DFT results

tetragonal As<sub>3</sub>Co<sub>4</sub>Eu [P4/mmm, #123], cell parameters taken from EuCo<sub>4</sub>P<sub>3</sub> by hybrid DFT (HSE06) -> net magnetization 0.90 μ_B/atom
In2Sb2Se3Te3 [P2/m], on the lattice of Bi2Sb2Se3Te3 by optB88-vdW -> near-Fermi-level density of states (DOS, window half-width ≈ 0.2 eV) 0.338 states/eV per atom
orthorhombic MnPd<sub>5</sub> [Amm2, #38], uniaxial strain ∥ [100]: -0.75% by DFT (PBEsol) -> near-Fermi-level density of states (DOS, window half-width ≈ 0.4 eV) 1.302 states/eV per atom, strain energy per atom 0.440 meV per atom, σ (uniaxial, tension positive) -1.437 GPa
Cu2Ni2TeO6 [C2/m] by hybrid DFT (HSE06) (remark: doubtful) -> computed band gap E<sub>g</sub> 0.99 eV
cubic Cl<sub>6</sub>CrCs<sub>2</sub>In [Fm-3m, #225] by DFT (r2SCAN) (remark: not the ground state) -> net magnetization 0.30 μ_B/atom
cooperite (PtS), -1.5% (001) biaxial strain by GFN1-xTB (tight binding) (remark: doubtful: it relaxed to a cell whose proportions differ from the given one's by over 8%) -> strain energy per atom 2.255 meV per atom, average of the two in-plane principal stresses (tension taken as positive) -1.216 GPa
rhombohedral Cd<sub>7</sub>STe<sub>6</sub> [R3m, #160], -0.5% (0001) biaxial strain by DFT (r2SCAN) -> computed direct band gap 0.772 eV
orthorhombic AgAuMg<sub>2</sub>S<sub>4</sub> [Cmmm, #65] by DFT (PBEsol) -> volume 20.0 Å³ per atom